(101) surface of α-cristobalite SiO₂ with 4.9 Q³ silanols/nm², band of the O-H stretch of weakly hydrogen-bonded OH bonded to Si (2 modes per cell) at the reacting site before the step B-O-H* + HfCl4 → B-O-HfCl3* + HCl (earlier: BCl3 binds at O-H and loses Cl as HCl, then H2O replaces the grafted group's Cl with OH, releasing HCl (twice)), cell area 1.6 nm² | rev-vdW-DF2 (remark: not checked against measurements) | infrared intensity per cell for polarization perpendicular to the surface: 5.8 km/mol
bilayer of GaSe-type GaInS2 (S-In-Ga-S from the bottom) on GaSe sliding from AbbA BaaB to AbbA CbbC stacking, bottom-up stacking notation, uppercase anions, strained into a commensurate 1×1 cell | HSE06-D3(BJ) on r²SCAN+rVV10 geometries (remark: not checked against measurements) | shift in the vacuum electrostatic potential step, Δ(V_above − V_below): 13.7 mV | 2D switchable OOP polarization (half the absolute change in dipole moment per area): 0.061 pC/m
sulfur atom adsorbed on the Si termination of Mo₃Si(110), sulfur coverage of 1.5 nm⁻², most stable position | r²SCAN+rVV10 on rescaled rev-vdW-DF2 geometries (remark: the same calculation in rev-vdW-DF2 missed its lab check on pure metals) | ΔE_ads for H₂S(g) + * → S* + H₂(g) (negative if exothermic): -1.78 eV
clean TiN(100), surface Ti atom (bonded to 5 N, and to Al of the adsorbate; 0.1 Å below the adsorbate-free surface's top heavy atom) beside the adsorbed product of the step AlEt3 → AlEt2* + Et*, 0.86 nm⁻² coverage | r²SCAN ΔSCF on r²SCAN+rVV10 geometries (remark: its lab check passed, but had no case like this; the product may have lower forms) | ΔBE(Ti 2p3/2) vs. the substrate peak: -0.09 eV | Ti 2p3/2 initial-state shift vs. the substrate line: -0.21 eV | final-state (screening) contribution to the Ti 2p3/2 binding energy shift from the substrate line: 0.12 eV
amorphous indium-gallium oxide (3:1 In:Ga), O atom (bonded to 4 In; 3.54 Å from the defect) at interstitial H (charge -1; as a hydroxyl; nearest metals In at 2.6 Å, In at 2.6 Å, In at 2.9 Å, In at 3.2 Å and In at 3.5 Å) | r²SCAN (remark: such values missed their lab check; a learned potential made the glass; metals trap two of the electrons, and in HSE06 such forms are almost never as stable as charge +1) | C_Q(¹⁷O): -1.63 MHz | EFG asymmetry parameter η: 0.43
gas-phase dissociative ionization e⁻ + Fe(CO)3(NCMe) → Fe(CO)2(NCMe)⁺ (rearranged) + CO + 2 e⁻, NCMe: acetonitrile | r²SCAN-D4//ωB97X-D3(BJ) (remark: not checked against measurements) | thermochemical threshold at 0 K: 8.24 eV
TMGa on the bare ZrN(100) surface, intact molecule, surface coverage 0.73 nm^-2 | r²SCAN+rVV10 | length of the shortest adsorbate-to-surface C-Zr bond: 2.71 Å | length of the shortest adsorbate-to-surface Ga-N bond: 2.04 Å | maximum change in Ga–C bond length upon adsorption: 0.083 Å | maximum change in C–H bond length upon adsorption: 0.011 Å
reaction Al(N(CH₃)₂)2* → Al(N(CH₃)₂)* + N(CH₃)₂* on Al-terminated NiAl(100) | rev-vdW-DF2 (remark: this method puts whole depositions too far uphill) | ΔE_rxn (species adsorbed separately): -0.15 eV